DFT results

Ti5Mo2Zn2C6 [R-3m]; r²SCAN; atomic volume 11.2 Å³/atom
La2In3Pb5 [Cmmm]; r²SCAN; atomic volume 29.5 Å³/atom
(1-10)-oriented Ag<sub>16</sub>Ge<sub>8</sub>Mg<sub>7</sub>PbSe<sub>32</sub> surface [P1]; r²SCAN (remark: may be polar); γ<sub>surf</sub> 0.40 J m⁻²
Ca<sub>7</sub>Mg<sub>2</sub>N<sub>6</sub> [C2/m]; r²SCAN+U; magnetization M 0.00 μ_B/atom